DFT results

DFT-PBEsol gives InGaSe3 in Cc a hole mass (harmonic mean over directions) of 0.245 m_e, a shear modulus (Hill average) of 16.15 GPa, a Young's modulus (Hill average) of 40.89 GPa, a Poisson's ratio (Hill average) of 0.266, a longitudinal speed of sound in a polycrystal of 3.095 km/s and a transverse speed of sound in a polycrystal of 1.747 km/s.

optB88-vdW gives M-type LuTaO4 in C2/c a calculated widest gap near the Fermi level of 4.119 eV and a calculated gap between filled and empty levels of 4.119 eV.

DFT-r2SCAN predicts that Sr substituting for Ba in Ba2Ti5O9 in P4/mmm (1 in 4) has a substitution energy of -0.08 eV.

DFT-r2SCAN gives Al substituting for Ga (4-fold site) in inverse spinel CuGa2O4 in Imma (1 in 8) a net spin moment of the cell of 4 μB and a largest spin moment on one atom of 0.699 μB.

r2SCAN+SOC gives the (010) facet of Nb5Ge in Cmmm (13.5 Å film) a calculated band gap of 0.00 eV.

DFT-PBEsol gives Ge substituting for P (site 1 of 2) in BaCoP2O7 in P-1 (1 in 12) a net spin moment of the cell of 19 μB and a largest spin moment on one atom of 2.617 μB.

HSE12 gives the (001) surface of Nb6Mo5Rh in Immm (20.3 Å film) a calculated band gap of 0.00 eV.

optB88-vdW gives NbWSe4 in Pmma a calculated band gap of 0.00 eV.

DFT-HSE06 gives a (100)-oriented film of HfWTi2O8 (about 10 Å thick ({100} on the underlying tetragonal axes), with S for the outermost O) a net magnetic moment of 0.17 μB/atom.

r2SCAN+SOC predicts that NbZnGa in P4/nmm has a density of states within about 0.2 eV of the Fermi level of 0.210 states/eV per atom.

DFT-r2SCAN predicts that Al substituting for In in Ti2InN in R-3m (1 in 7) has a density of states within about 0.4 eV of the Fermi level of 0.535 states/eV per atom.

DFT-PBEsol predicts that In4N2PAs in Cm has a density of states within about 0.4 eV of the Fermi level of 0.112 states/eV per atom.